Simulation summary

Compound; Symmetry; Case; Method; Result
rhombohedral InBiTeSe; R3m; 1:1 superlattice; BLYP; "directional harmonic mean hole mass ⟨1/m_h*⟩⁻¹ 0.254 m₀; VRH shear modulus G 12.32 GPa; aggregate Young's modulus Y (VRH) 30.76 GPa; maximum zone-centre vibrational frequency of the computational cell 118.2 cm^-1; Poisson's ratio (Hill) 0.248; aggregate compressional wave velocity V_P 2.473 km/s"
tetragonal CaCoAuSiGe; P-4m2; 4:4 superlattice; r2SCAN; net magnetization 0.30 μB/atom
rhombohedral Mg4RhAu2Ag; R-3m; -; r2SCAN; DOS near E_F (about ±0.4 eV) 0.322 states/eV per atom
ZrTiTaVN2; Pma2; 2 + 2 superlattice; PET-OMat-S (machine-learned potential); formation enthalpy -1.16 eV per atom
triclinic LaBrClI; P-1; 2:2 superlattice; r2SCAN; formation enthalpy -2.39 eV per atom
tetragonal Ti2Ni; I4/mmm; -; PBEsol+DMFT; "largest local d moment surviving at long times in the paramagnet 0.110 μ_B; highest instantaneous on-site magnetic moment of the d electrons 1.658 μ_B; QP mass enhancement 1.247"
rhombohedral ordered Cd0.5Zn0.5S; R3m; -; PBEsol; directional harmonic mean hole mass ⟨1/m_h*⟩⁻¹ 0.335 m₀
tetragonal BaGa3Ge; I4mm; -; BEEF-vdW; calculated E_g 0.00 eV